Computed values

formula  symmetry  theory  remark  AlN–InN mixing energy (P42/mnm endmembers as reference) [meV atom⁻¹]
ordered Al0.25In0.75N  Amm2, no. 38  LDA  doubtful: it includes the strain energy of another functional's geometry  52.85